Q: What does HISS+SOC give for HfNa₂Rb₂S₄ (space group C222, #21)?
A: The volume per atom is 33.5 Å³/atom.